[DFT (LDA)] Na2YBiTeSe3 in Pm, No. 6 (remark: doubtful: it includes the strain energy of another functional's geometry): energy relative to the composition-weighted average of Na2YBiSe4 and Na2YBiTe4 in their P2/m forms = 5.435 meV/atom